{"compound": "Ca2CoPdZn", "space_group": "Imm2", "method": "optPBE-vdW", "remark": "doubtful: it includes the strain energy of another functional's geometry", "formation energy [eV atom⁻¹]": -0.4}
{"compound": "AgHgAl₂O₄", "space_group": "P6̄m2", "method": "MACE-MPA-0 (machine-learned potential)", "formation energy [eV atom⁻¹]": -2.0}